Calculated properties

According to transition-state theory on PBEsol with r²SCAN+rVV10's prefactor, a single In adatom at an A step (with a square microfacet) of Os(0001) (remark: the same calculation in r2SCAN+rVV10 missed its lab check on barriers) has a per-path rate constant for hopping along the foot of the step at 25 °C of 20000 s⁻¹, a per-path rate constant for hopping along the foot of the step at 100 °C of 860000 s⁻¹, a per-path rate constant for hopping along the foot of the step at 250 °C of 6.2e+07 s⁻¹ and a per-path rate constant for hopping along the foot of the step at 400 °C of 6.7e+08 s⁻¹.
According to transition-state theory on r²SCAN+rVV10 with PBEsol's prefactor, a single Fe adatom at a close-packed step of Rh(100) (remark: this method missed its lab check on barriers; the program warned about an electronic state; the slab's magnetism may be an artefact) has a per-path rate constant for hopping along the foot of the step at 25 °C of 37 s⁻¹, a per-path rate constant for hopping along the foot of the step at 100 °C of 6700 s⁻¹, a per-path rate constant for hopping along the foot of the step at 250 °C of 2.5e+06 s⁻¹ and a per-path rate constant for hopping along the foot of the step at 400 °C of 6.7e+07 s⁻¹.
According to transition-state theory on PBEsol with r²SCAN+rVV10's prefactor, a single Al adatom at an Ni-substituted B-type step of Al(111), with every second edge atom replaced by Ni (remark: the same calculation in r2SCAN+rVV10 missed its lab check on barriers; a lower route may have been missed; the adatom is metastable, as it's lower once it enters or rearranges the surface; the clean slab's structure differs between functionals; the added element's arrangement is assumed) has a per-path rate constant for hopping along the foot of the step at 25 °C of 0.51 s⁻¹, a per-path rate constant for hopping along the foot of the step at 100 °C of 200 s⁻¹, a per-path rate constant for hopping along the foot of the step at 250 °C of 190000 s⁻¹ and a per-path rate constant for hopping along the foot of the step at 400 °C of 8.2e+06 s⁻¹.
At the transition-state theory on r²SCAN+rVV10 level, an isolated Ir adatom at a close-packed step edge of W(110) (remark: this method missed its lab check on barriers; the slab's magnetism may be an artefact) shows a per-path rate constant for hopping along the foot of the step at 25 °C of 0.43 s⁻¹, a per-path rate constant for hopping along the foot of the step at 100 °C of 150 s⁻¹ and a per-path rate constant for hopping along the foot of the step at 250 °C of 120000 s⁻¹.
At the transition-state theory on RPBE with r²SCAN+rVV10's prefactor level, a single Al adatom at a close-packed step of Ag(100) (remark: the same calculation in r2SCAN+rVV10 missed its lab check on barriers) shows a per-path rate constant for hopping along the foot of the step at 25 °C of 1.8e+06 s⁻¹, a per-path rate constant for hopping along the foot of the step at 100 °C of 3.7e+07 s⁻¹, a per-path rate constant for hopping along the foot of the step at 250 °C of 1.1e+09 s⁻¹ and a per-path rate constant for hopping along the foot of the step at 400 °C of 7.6e+09 s⁻¹.
According to transition-state theory on RPBE with PBEsol's prefactor, a single Ir adatom at a triangular-microfacet step edge (B step) on the (0001) face of Zr (remark: the same calculation in r2SCAN+rVV10 missed its lab check on barriers; the program warned about an electronic state; the slab's magnetism may be an artefact) has a per-path rate constant for hopping along the foot of the step at 25 °C of 1.9e+10 s⁻¹ and a per-path rate constant for hopping along the foot of the step at 100 °C of 4.7e+10 s⁻¹.
At the transition-state theory on PBEsol with r²SCAN+rVV10's prefactor level, a lone Sb adatom at a square-microfaceted A step on Ir(111) (remark: the same calculation in r2SCAN+rVV10 missed its lab check on barriers) shows a per-path rate constant for hopping along the foot of the step at 25 °C of 1.5 s⁻¹, a per-path rate constant for hopping along the foot of the step at 100 °C of 450 s⁻¹, a per-path rate constant for hopping along the foot of the step at 250 °C of 300000 s⁻¹ and a per-path rate constant for hopping along the foot of the step at 400 °C of 1.1e+07 s⁻¹.
At the transition-state theory on RPBE with PBEsol's prefactor level, a lone Cr adatom at a square-microfaceted A step on Pd(111) (remark: the same calculation in r2SCAN+rVV10 missed its lab check on barriers; the slab's magnetism may be an artefact) shows a per-path rate constant for hopping along the foot of the step at 25 °C of 160000 s⁻¹, a per-path rate constant for hopping along the foot of the step at 100 °C of 5.2e+06 s⁻¹, a per-path rate constant for hopping along the foot of the step at 250 °C of 2.7e+08 s⁻¹ and a per-path rate constant for hopping along the foot of the step at 400 °C of 2.4e+09 s⁻¹.
According to transition-state theory on RPBE with PBEsol's prefactor, an isolated Sn adatom at a close-packed step edge of Nb(110) (remark: the same calculation in r2SCAN+rVV10 missed its lab check on barriers; the slab's magnetism may be an artefact) has a per-path rate constant for hopping along the foot of the step at 25 °C of 2e+06 s⁻¹, a per-path rate constant for hopping along the foot of the step at 100 °C of 3.3e+07 s⁻¹, a per-path rate constant for hopping along the foot of the step at 250 °C of 7.8e+08 s⁻¹ and a per-path rate constant for hopping along the foot of the step at 400 °C of 4.5e+09 s⁻¹.